Computed values

[r2SCAN] rhombohedral BaRh₂IrGa₄ in R-3m, no. 166: field gradient Vzz (Ir) = -4.17 ×10²¹ V/m², field gradient's asymmetry (Ir) = 0.00, quadrupole coupling size (Ir) = 82.3 MHz, highest NQR line (Ir) = 41.1 MHz
[r2SCAN] monoclinic La₄YIn in P2₁/m, no. 11: states at Fermi level = 1.10 per eV per atom, unenhanced Sommerfeld coefficient = 15.54 mJ/(mol K²)
[r2SCAN+rVV10] SrLaCu2 in R3m: quadrupole coupling size (La) = 18.2 MHz, highest NQR line (La) = 3.89 MHz
[r2SCAN with HSE06 band edges] monoclinic AlTaO₄ in C2/m, no. 12, Ta_{Al}, in the growth that favours it most: formation energy with Fermi level in mid gap = -1.65 eV
[r2SCAN+SOC] SrP8N14 in Cmcm, electrons: Seebeck coefficient at 600 K (doping 1e+18 per cm³) = -589 μV/K, Seebeck coefficient at 600 K (doping 1e+19 per cm³) = -391 μV/K, Seebeck coefficient at 600 K (doping 1e+20 per cm³) = -200 μV/K, Seebeck coefficient at 600 K (doping 1e+21 per cm³) = -62 μV/K
[r2SCAN] rhombohedral Pt₃Au in R-3m, no. 166: field gradient Vzz (Au) = -1.29 ×10²¹ V/m², field gradient's asymmetry (Au) = 0.00, quadrupole coupling size (Au) = 17.1 MHz, highest NQR line (Au) = 8.55 MHz
[r2SCAN] tetragonal La₂NiIr₄As₃ in P-4m2, no. 115: field gradient's asymmetry (La) = 0.26
[r2SCAN+rVV10] tetragonal Cs₂IrI₂Cl₄ in I4/mmm, no. 139: field gradient Vzz (Ir) = 18.0 ×10²¹ V/m², field gradient's asymmetry (Ir) = 0.00